TiNb, (110)-oriented film, thickness ≈ 10 Å, Ta substituted for the outermost Nb by HSE06 → WF 5.1 eV